Simulation summary

hexagonal Ni2Mo3O8 in P63mc, #186 was studied in r2SCAN+rVV10 (remark: in its own antiferromagnetic order), where its net magnetization equals 0.00 μ_B/atom.